Calculated properties

[r2SCAN] As2BGa (space group #160), (0001) biaxial strain, ε = +1.6%: lattice parameter along the a axis = 3.756 angstrom, unit-cell parameter c = 18.30 angstrom, ρ_calc = 5.133 g/cm³, mean distance to the closest neighbouring atom = 2.191 angstrom, shortest As–neighbor distance in the first coordination shell = 2.069 angstrom, longest As–X distance (X = first-shell neighbor) = 2.439 angstrom
[PBEsol] LiC (space group Immm), -0.8% biaxial strain in the (001) plane: isotropic aggregate VP = 7.870 km/s, aggregate shear-wave velocity VS = 4.642 km/s, elastic-constant Debye temperature TD = 683.8 K